DFT results

Formula  Space group  Case  Method  Remark  Result
a-Al2O3 on a-InGaZnO4  -  added C atom (bonded to 1 H at 1.09 Å and 3 O at 1.39 to 1.42 Å; 0.6 Å into the amorphous InGaZnO4 from the interface) at C on O's site with added H (charge +3; 0.3 Å into the amorphous InGaZnO4 from the interface) in a stack  HSE06 hybrid DFT  one small model of the interface; includes a wider rearrangement of the stack; atoms move off their sites; a lower structure may be missing  carbon partial atomic charge (IAO scheme, ground state) 0.48 e
Ta  Im-3m  r2SCAN structure  HSE06 hybrid DFT  -  average Fermi velocity 7.82 ×10⁵ m/s
hydroxylated monoclinic HfO2(-111), with 2.3 terminal OH and 2.3 bridging OH per nm²  -  band of the skeletal bend at C bonded to Mo and O (mixed with the skeletal bend at Mo bonded to five C and O; the 2nd highest in wavenumber of 3 such; one mode per cell) at the reacting site after the step Mo(CO)6 → Mo(CO)5* + CO, 1.3 nm² cell  rev-vdW-DF2  such values missed their lab check in r2SCAN+rVV10; the product may have lower forms  ν̃_harm 457 cm^-1
a-InGaZnO (In:Ga:Zn = 4:1:1)  -  In atom (neighbours O at 2.07, 2.11, 2.16, 2.20 and 2.46 Å; nearest metal In at 3.05 Å; 2.33 Å from the defect) at an O vacancy (charge +1; the missing O was bonded to 4 In; nearest metals In at 2.2 Å, In at 2.3 Å, In at 2.5 Å, In at 2.7 Å and Ga at 3.3 Å)  LAK on r2SCAN geometries  a learned potential made the glass; it may ionize in a larger cell; this form is never the stable one in HSE06  Ns↑ − Ns↓ in the atom's PAW sphere 0.045 electrons; p-projected spin density integrated over the atomic PAW sphere 0.032 electrons; d spin density integrated over the atom's PAW sphere 0.007 electrons